Computed values

crystal  space group  case  theory  remark  result
second transition state in the aqueous oxidation of the Si-C bond of SiF3-CH3 (a cluster model of a low-k organosilicate) by H2SO5  -  3 further explicit waters, etchant at 1 mol/L, its parts already together, multistep oxidation; at this point: C-O forms, Si-C breaks, O-O breaks and H transfer  B3LYP-D4/C-PCM  -  distance between the central Si and the leaving C 2.021 Å; abs(ν_imag) 520 cm⁻¹
Ga₂O₃ (amorphous)  -  O atom (bonded to 4 Ga; 3.86 Å from the defect) at interstitial H (charge +1; as a hydroxyl; nearest metals Ga at 2.3 Å, Ga at 2.6 Å, Ga at 2.7 Å, Ga at 2.8 Å and Ga at 2.9 Å)  HSE06 on r2SCAN geometries  such values missed their lab check; a learned potential made the glass; includes a lasting rearrangement of the glass  electric quadrupole coupling constant C_Q of the O-17 nucleus 2.88 MHz
gas-phase dissociative electron attachment e⁻ + Ge(OH)(dmamp) → Ge(OH) + dmamp⁻  -  dmamp: 1-dimethylamino-2-methyl-2-propoxo  ωB97M-V//ωB97X-D3(BJ)  not checked against measurements  0 K thermochemical threshold energy 2.56 eV
H at an interstitial site in a-InGaZnO₄  -  realization no. 2 of the 168-atom cell  DD-PBE0 + transition-state theory with r2SCAN prefactors  a learned potential made the glass; the activation energy is too high, to judge by measurements  log₁₀(D / cm² s⁻¹) in charge state +1 at 100 °C -16.5; log₁₀(D / cm² s⁻¹) in charge state +1 at 200 °C -13.4; log₁₀(D / cm² s⁻¹) in charge state +1 at 300 °C -11.4; log₁₀(D / cm² s⁻¹) in charge state +1 at 400 °C -10.0
beta-silicon nitride  -  Y dopant on a Si site, overall spin moment 1 μB when the defect charge is 0, 0 μB when it is -1  DD-r2SCAN + one-dimensional multiphonon theory with HSE06 coupling  from an extrapolated curve; near or past the s-wave limit, so it only shows fast capture; such values missed their lab check badly, and real capture can be far faster  direct nonradiative multiphonon hole capture cross section at room temperature, initial charge state -1 3.5e-14 cm²
CoH adsorbed on Co/Si-terminated CoSi(100)  -  -  rev-vdW-DF2  this method missed its lab check  ΔEf vs. Co(s) and H₂(g) 0.48 eV
AlHI₂* → AlHI* + I* on Al/Sc-terminated Al₃Sc(111)  -  -  RPBE//rev-vdW-DF2  -  activation energy from the adsorbed reactant 0.11 eV; apparent activation barrier, referenced to the gas-phase reactant -1.13 eV
reaction Al(CH3CH(CH2)CH3)* + H* → Al* + CH3CH(CH3)CH3* on Al-terminated Al3Ta(110)  -  -  RPBE//rev-vdW-DF2  a lower minimum lies just before the saddle  reaction barrier referenced to the separately adsorbed reactants 1.35 eV
Si₀.₅Ge₀.₅(100)(2×1) with one Cl per dimer atom  -  removal of one surface atom as GeCl(g), A = 1.23 nm² per surface cell  r2SCAN+rVV10  not checked against measurements; an upper bound; one random arrangement of the alloy  removal energy at the easiest site found, with any ligands taken from the surface 5.09 eV
tetragonal (P42/nmc) ZrO₂ co-doped with La on 6.25% and Y on 6.25% of the cation sites, with compensating vacancies on 3.12% of the O sites  -  fully relaxed, single Zr₂₈La₂Y₂O₆₂ SQS  HSE06 on r2SCAN+rVV10 geometries  not checked against measurements  calculated electronic band gap (counting any defect levels) 5.53 eV
thermal atomic layer deposition of NiSi on the Ni/Si-terminated NiSi(111) surface with sequential pulses of cyclopentadienylnickel nitrosyl and SiH₄  -  doses: 10 Pa for 2 s then 100 Pa for 10 s, with 5 s purges  a mean-field microkinetic model on RPBE//rev-vdW-DF2 (worse than guessing on published processes)  this model missed its lab check; the model has no sink for the precursor's carbon, so any that stays limits growth; saturation is unsure, as dense layers rebuild the surface; no growth of NiSi, with solid Si3N4 favoured; that may be false, as this functional puts deposition too far uphill; not yet steady  net Ni GPC at 300 °C 0.013 atoms/nm²; net Si GPC at 300 °C 0.045 atoms/nm²
Mo(110) (clean surface)  -  reaction thiophene → C4H4S* (with its ring open), slab cell with a surface area of 1.12 nm²  r2SCAN+rVV10  the saddle may be that of another motion  transition-state Bader charge of the reacting Mo atom 0.28 e; transition-state Bader charge of the reacting S atom -0.11 e; transition-state Bader charge of the reacting C atom -0.35 e
CH₃CH₂C* → CH₃CHC* + H* on the N-terminated ε-TaN(101̄1) surface  -  -  rev-vdW-DF2  this method missed its lab check; the barrier may be too low, as DFT didn't follow the whole path  activation energy from the adsorbed reactant 0.54 eV
PFO* → PO* + F* on Ru(0001)  -  -  harmonic transition-state theory on rev-vdW-DF2  this method missed its lab check on barriers  log10(kf/s⁻¹) at 200 °C 4.5; log10(kf/s⁻¹) at 300 °C 6.1; log10(kf/s⁻¹) at 400 °C 7.2; log10 of the backward rate constant in site⁻¹ s⁻¹ at 300 °C and unit coverages 6.8
Al-substituted polar orthorhombic HfO₂ with Al on 6.25% of cation sites and 1.56% of the O sites vacant to compensate it  -  Hf₃₀Al₂O₆₃ SQS supercell, one configuration, matched to the polar phase's (001) plane at -2% biaxial strain, own lowest-energy orientation  r2SCAN  not checked against measurements  energy above the polar Pca2_1 film -16.1 meV per formula unit
Cu at the Al(111)/TiN(111) coincidence interface with Ti-terminated TiN  -  one solute atom per 0.90 nm², with TiN strained -1.7% and -1.7% to fit a 13:12 surface-cell match at 16.1° rotation  PBEsol  the same calculation in r2SCAN missed its lab check; an idealized interface, with no sites tried inside the TiN; the fracture surfaces are metastable; a lower, rearranged form isn't counted; the conductor would break within itself first  Rice-Wang ΔW_sep per solute, solute retained on the cleaved TiN surface (< 0 embrittling) 0.49 eV
amorphous 1:2:1 indium-gallium-zinc oxide  -  O vacancy holding one H (charge 0; as H on metal; the missing O was bonded to 1 In and 2 Ga; nearest metals Ga at 1.9 Å, In at 2.6 Å, Ga at 2.7 Å, In at 3.0 Å and In at 3.6 Å)  HSE06  not checked against measurements; a learned potential made the glass  energy above the average of the two neighbouring charge states (positive values indicate a form that is never stable) 0.70 eV
monoclinic hafnium oxide  P2₁/c, monoclinic  Zr dopant on a Hf site  r2SCAN  -  shortest Zr–O bond length, q = -1 2.10 Å; Zr displacement from the ideal lattice site, charge state -1 0.05 Å; shortest Zr–O bond length, q = -2 2.11 Å; Zr displacement from the ideal lattice site, charge state -2 0.15 Å
aqueous conversion of [Zr(C3H4O3)(OH)2(H2O)3] (distorted pentagonal bipyramidal, singlet, ligand bound by 1 alcohol O and 1 carboxyl O) to [Zr(C3H5O3)(OH)3(H2O)] (octahedral, singlet, ligand bound by 1 alcohol OH and 1 carboxyl O, protonated at coordinated alcohol O)  -  balanced by liquid water; ligand, in any protonation state: L-lactate  ωB97M-V/SMD//B3LYP-D4 with no outer waters  not checked against measurements  change in standard Gibbs free energy at 25 °C -12.9 kJ mol⁻¹
hydroxylated monoclinic ZrO2(-111), with 4.5 bridging OH per nm²  -  MoO2Cl2 adsorbed on a full inhibitor layer of butanal (bound by butanal + H* → C4H9O*; 3.0 per nm²), 1.33 nm² cell  transition-state theory on optB88-vdW//r2SCAN+rVV10  not checked against measurements; it binds more strongly between the inhibitors; rates may be too high at low temperature; with estimated vibrations  Arrhenius activation energy for molecular desorption (400 °C) 1.29 eV; log10 of the rate coefficient for molecular desorption in s⁻¹ at 250 °C 6.1; log10 of the rate coefficient for molecular desorption in s⁻¹ at 400 °C 8.9; log10 of the rate coefficient for molecular desorption in s⁻¹ at 550 °C 10.7
gas-phase dissociation ZrCl3(NHtBu) → ZrCl3 + NHtBu  -  -  B2GP-PLYP-D3(BJ)//ωB97X-D3(BJ)  not checked against measurements  bond dissociation energy D_0 4.30 eV
SiHCl₂ adsorbed on the SiCl-precovered Si-terminated CoSi₂(111) surface (5.4 SiCl/nm²)  -  lateral cell area: 1.12 nm²  rev-vdW-DF2  -  shortest Si-Si bond length at the adsorbate/surface interface 2.37 Å; Cl-Si bond length of the adsorbed species 2.08 Å; Si-H bond length of the adsorbed species 1.49 Å
CH₂CCH₂* on Ir(211)  -  -  detailed balance with unit sticking on optB88-vdW//rev-vdW-DF2  the same calculation in rev-vdW-DF2 missed its lab check on binding energies  log10(k_des/s⁻¹) at 200 °C -12.0; log10(k_des/s⁻¹) at 300 °C -6.8; log10(k_des/s⁻¹) at 400 °C -3.1
bilayer of α-In2Se3-type Ga2Se3 (fourfold side down) in AbBcA CaAbC stacking  -  sites labeled bottom to top, uppercase for anions and lowercase for cations  LDA  not checked against measurements; rough, as the gap is nearly or fully closed  energy relative to AbBcA BcCaB stacking 8.97 meV per unit cell; perpendicular distance between facing atomic planes of neighbouring layers 3.091 Å; Δφ (electrostatic potential in vacuum, above minus below) -2142.0 mV; interlayer shear mode of rigid layers 12.1 cm⁻¹; out-of-plane rigid-layer mode frequency 23.6 cm⁻¹
gaseous InF(OH)2  -  name: fluorodihydroxoindium  r2SCAN-D4//ωB97X-D3(BJ)  not checked against measurements  vertical ionisation energy (VIE) 11.00 eV; ionization energy (adiabatic) 10.56 eV; vertical electron affinity (VEA) 0.76 eV; EA_ad 1.74 eV; VDE of the anion 2.79 eV
theta-alumina  -  missing Al atom, charge -1, spin 1, on the Al site with 4 O at a mean 1.77 Å, about C2h symmetry, nucleus: Al with 4 O at 1.73 to 1.80 Å, 3.2 Å from the atom with the most spin, mean of 2 alike  HSE06  the isotropic part lacks core polarization  a_iso(²⁷Al) -0.22 MHz; b(²⁷Al) = (A∥ − A_iso)/2 0.29 MHz
layer-ordered Y-substituted AlN (layered hexagonal, no buckling allowed, 8.33 cation% Y in total, all in alternate basal planes)  -  fully relaxed Al₄₄Y₄N₄₈ supercell  PBEsol  not checked against measurements  total energy relative to the wurtzite structure 210.0 meV per formula unit
the gas-phase reaction BCl2(SH) → BCl2 + SH  -  -  a collision-limit estimate on ωB97M(2)//PBE0-D3(BJ)  not checked against measurements  log10 of the upper-bound first-order rate constant (s⁻¹) in the high-pressure limit at 200 °C -30.8; log10 of the upper-bound first-order rate constant (s⁻¹) in the high-pressure limit at 300 °C -22.4; log10 of the upper-bound first-order rate constant (s⁻¹) in the high-pressure limit at 400 °C -16.4
amorphous 4:1:1 indium-gallium-zinc oxide  -  13 non-hydroxyl O atoms (those within 4 Å of the defect) at interstitial H (charge +1; as a hydroxyl; nearest metals In at 2.3 Å, In at 2.6 Å, Zn at 2.6 Å, In at 2.6 Å and In at 2.8 Å)  r2SCAN  not checked against measurements; a learned potential made the glass; without the cell's charged background, about 0.2 eV higher per unit of positive charge  average O 1s XPS binding-energy shift (initial-state approximation, referenced to the same atoms without the defect) 0.12 eV
amorphous 1:3:2 indium-gallium-zinc oxide  -  Zn atom (bonded to 4 O; 3.83 Å from the defect) at an O vacancy holding one H (charge +1; as H on metal; the missing O was bonded to 1 In, 1 Ga and 2 Zn; nearest metals Ga at 1.7 Å, Zn at 2.1 Å, Zn at 2.3 Å, In at 2.8 Å and Ga at 3.5 Å)  r2SCAN  such values missed their lab check; a learned potential made the glass  ⁶⁷Zn quadrupolar coupling constant C_Q 25.3 MHz; quadrupolar asymmetry 0.47
single Cr atom on free-standing monolayer 1H-TaS₂ with a single Ta vacancy  -  -  rev-vdW-DF2  not checked against measurements; the atom falls into the opening, which then holds it; leaving the opening costs more  through-plane migration barrier across the sheet from the landing site 0.00 eV
Cl abstraction from adsorbed cyclo[C(CH₂CH₃)(SiCl₃)CHCHCHCH] giving adsorbed cyclo[C(CH₂CH₃)(SiCl₂)CHCHCHCH] and adsorbed Cl on Ni-terminated δ-Ni₂Si(100) (b < a < c setting)  -  -  RPBE//rev-vdW-DF2  -  activation energy from the adsorbed reactant 1.03 eV; apparent activation barrier, referenced to the gas-phase reactant 0.64 eV